Relaxed structures from a DFT study of Ru(acac)2(CO)2 adsorbed on Ru(10-15)

They can include metastable forms and reference structures, such as a clean host or a free molecule. Learned potentials proposed many of the starting structures, and made any amorphous part.

A slab (C12H14O6Ru101), relaxed in rev-vdW-DF2 with the first 50 atoms held:
133
Lattice="14.2115 0 0 -6.4626 11.9131 0 0 0 27.5" pbc="T T F"
Ru 7.378 0.919 6
Ru 6.086 3.301 6
Ru 4.793 5.684 6
Ru 3.501 8.067 6
Ru 2.208 10.449 6
Ru 0.273 0.148 6.134
Ru -1.02 2.53 6.134
Ru -2.312 4.913 6.134
Ru -3.605 7.296 6.134
Ru -4.897 9.678 6.134
Ru 4.793 1.058 6.803
Ru 3.501 3.441 6.803
Ru 2.208 5.824 6.803
Ru 0.916 8.206 6.803
Ru -0.377 10.589 6.803
Ru 11.899 0.287 6.937
Ru 10.607 2.67 6.937
Ru 9.314 5.053 6.937
Ru 8.022 7.435 6.937
Ru 6.729 9.818 6.937
Ru 2.208 1.198 7.607
Ru 0.916 3.581 7.607
Ru -0.377 5.963 7.607
Ru -1.669 8.346 7.607
Ru -2.962 10.729 7.607
Ru 9.314 0.427 7.741
Ru 8.022 2.81 7.741
Ru 6.729 5.192 7.741
Ru 5.437 7.575 7.741
Ru 4.144 9.957 7.741
Ru -0.377 1.338 8.41
Ru -1.669 3.72 8.41
Ru -2.962 6.103 8.41
Ru -4.254 8.485 8.41
Ru -5.547 10.868 8.41
Ru 6.729 0.567 8.544
Ru 5.437 2.949 8.544
Ru 4.144 5.332 8.544
Ru 2.852 7.714 8.544
Ru 1.559 10.097 8.544
Ru 11.25 1.477 9.214
Ru 9.957 3.86 9.214
Ru 8.665 6.242 9.214
Ru 7.372 8.625 9.214
Ru 6.08 11.008 9.214
Ru 4.144 0.706 9.348
Ru 2.852 3.089 9.348
Ru 1.559 5.471 9.348
Ru 0.267 7.854 9.348
Ru -1.026 10.237 9.348
Ru 8.675 1.62 10.007
Ru 7.373 3.997 10
Ru 6.086 6.391 9.999
Ru 4.801 8.77 10.014
Ru 3.505 11.155 10.015
Ru 1.572 0.852 10.117
Ru 0.275 3.237 10.124
Ru -1.018 5.616 10.137
Ru -2.311 7.987 10.146
Ru -3.611 10.373 10.132
Ru 6.077 1.758 10.796
Ru 4.787 4.142 10.796
Ru 3.499 6.522 10.792
Ru 2.194 8.901 10.8
Ru 0.904 11.287 10.799
Ru 13.166 0.982 10.937
Ru 11.88 3.371 10.942
Ru 10.59 5.746 10.911
Ru 9.311 8.113 10.931
Ru 7.99 10.528 10.918
Ru 2.182 4.265 11.648
Ru 0.912 6.657 11.616
Ru -0.386 9.047 11.626
Ru -1.709 11.405 11.646
Ru 10.587 1.127 11.735
Ru 3.474 1.881 11.652
Ru 9.283 3.495 11.718
Ru 7.974 5.864 11.728
Ru 6.71 8.271 11.745
Ru 5.408 10.649 11.747
Ru 0.87 2.026 12.328
Ru -0.381 4.378 12.343
Ru -4.318 11.591 12.327
Ru -2.964 9.192 12.41
Ru 7.968 1.238 12.471
Ru 6.669 3.618 12.469
Ru 5.385 6.014 12.469
Ru -1.619 6.816 12.546
Ru 4.095 8.39 12.473
Ru 2.798 10.769 12.472
Ru 12.6 2.183 13.088
Ru 11.249 4.577 13.111
Ru 9.919 6.856 13.145
Ru 8.595 9.357 13.08
Ru 7.394 11.755 13.08
Ru 5.484 1.429 13.233
Ru 4.194 3.811 13.233
Ru 2.928 6.177 13.228
Ru 0.298 10.984 13.233
Ru 1.651 8.58 13.272
C -0.72 7.34 14.201
C -3.765 8.551 14.215
H 8.131 5.321 14.658
O 0.362 7.714 14.671
C 9.115 5.739 14.903
O -4.538 9.316 14.886
C 10.176 4.696 14.95
O -2.754 5.14 15.117
H 8.957 2.934 15.165
Ru -2.441 7.214 15.185
H 10.688 2.669 15.514
C 9.855 3.38 15.616
H 7.044 7.305 15.652
O -1.946 9.124 15.8
C 9.067 6.69 16.007
H -0.389 11.278 15.995
C 7.721 7.133 16.504
O 10.102 7.162 16.559
H 9.666 3.551 16.693
O -1.305 6.486 16.741
C -1.156 9.434 16.762
C -0.937 10.919 16.889
H -1.906 11.438 16.893
H 7.273 6.331 17.115
H 7.816 8.043 17.106
C -0.614 7.156 17.585
C -0.513 8.552 17.637
H -0.362 11.182 17.784
H 0.883 5.702 18.032
H 0.122 8.983 18.408
C 0.14 6.307 18.574
H -0.552 5.608 19.063
H 0.651 6.912 19.332
